[DFT (r2SCAN)] hafnium iron hydride HfFeH3 (Cmcm): formation energy = -0.32 eV per atom
[r2SCAN+rVV10] NaIBr (C2/m): formation energy = -1.13 eV per atom
[DFT (r2SCAN)] Mo-Cr-Rh-Ir compound MoCrRhIr (Pmmm): formation energy = -0.17 eV per atom
[DFT (r2SCAN)] Sr-Ni-Sn compound SrNiSn3 (Pmn2_1): formation energy = -0.40 eV per atom